| crystal | symmetry | case | method | remark | result |
|---|---|---|---|---|---|
| amorphous Ga-Zn-O with Ga:Zn = 1:2 | - | Zn atom (bonded to 4 O; to 5 O without the defect; 3.76 Å from the defect) at an O vacancy holding one H (charge -1; as H on metal; the missing O was bonded to 1 Ga and 3 Zn; nearest metals Zn at 1.3 Å, Ga at 1.7 Å, Zn at 2.0 Å, Zn at 2.1 Å and Zn at 3.2 Å) | HSE06 on r2SCAN geometries | such values missed their lab check; a learned potential made the glass; it may ionize in a larger cell; metals trap two of the electrons, and in HSE06 such forms are almost never as stable as charge +1 | ⁶⁷Zn quadrupolar coupling constant C_Q -34.5 MHz |
| dissociation of adsorbed RhCl(PF3)2 into adsorbed Rh(PF3)2 and Cl on Rh(100) | - | - | r2SCAN+rVV10//rev-vdW-DF2 | the same calculation in rev-vdW-DF2 missed its lab check; it probably has a faster way to split | transition-state level on the energy profile, with the gas-phase reactant as zero -4.33 eV |
| cubic NiAl (nickel monoaluminide) | #221 | beryllium diffusion via vacancies, substituting for Ni, as a complex with a vacant Ni site | DFT-r2SCAN | - | local magnetic moment on Be in the transition state 0 μB; relaxation volume ΔV_rel at the transition state 3.2 Å3; shortest Be-Ni interatomic distance at the saddle point 1.98 Å; shortest Be-Al interatomic distance at the saddle point 2.41 Å |
| wurtzite AlN | P63mc | vanadium (V, which isn't a vacancy) on Al's site, charge +1, spin 1/2, about Cs symmetry, nucleus: Al with 4 N at 1.88 to 1.92 Å, 3.12 Å from the atom with the most spin | r2SCAN on HSE06 geometries | sensitive to the k-mesh | quadrupole coupling constant CQ(²⁷Al) 3.91 MHz; site spin magnetisation (Voronoi-cell integration) 0.002 electrons |
| reaction SiH3CH3* → CH3* + SiH3* on Si-terminated TaSi2(10-12) precovered with 7.9 CH3 per nm² | - | slab cell with a surface area of 1.53 nm² | harmonic transition-state theory on rev-vdW-DF2 | this method missed its lab check on clean surfaces' barriers; the surface itself rearranges; the layer rearranges into a higher form than its reference, and a lower one may exist; the layer has a lower arrangement that the search missed; the barrier may be too high, as the path starts above the reactants' lowest state; counts from the reactant's rearranged layer; the top may be too high, as its layer is in a higher form than the reactant's; further bonds break past the saddle | log10 of the reverse rate coefficient in s⁻¹ per surface site at 300 °C, for unit coverages of the reacting species -4.1 |
| Mo solute at the fcc Ir Σ3 (111)[1-10] STGB (coherent twin) | - | substitutional solute on the Ir site, 5.21 atoms nm⁻² | PBEsol + Landauer transport | the same calculation in r2SCAN missed its lab check on pure metals' clean boundaries; may not be converged | increase in resistance-area product over the clean boundary 0.272 fΩ m²; areal resistance 0.369 fΩ m²; R̄ 41.4 %; Landauer conductance per unit area 1.123 ×10¹⁵ S/m² |
| 5-atom Fe cluster on clean beta-phase Si3N4(0001) | - | non-reacted adsorption configuration | DFT-PBEsol | the same calculation in r2SCAN+rVV10 missed its lab check; an atom lies within the surface; the surface is metastable, as it has a lower form | energy change on going from the flat-lying to the heaped or upright form 0.04 eV |
| wurtzite GaN | P63mc | Sc on Ga's site next to interstitial N, charge +2, spin 1/2, about Cs symmetry, nucleus: N with 1 N at 1.18 Å, 1 Ga at 2.04 Å and 1 Sc at 2.37 Å, part of the defect and with the most spin, mean of 2 alike | r2SCAN on HSE06 geometries | - | ¹⁴N quadrupole coupling constant e²qQ/h 4.57 MHz; site spin magnetisation (Voronoi-cell integration) 0.366 electrons |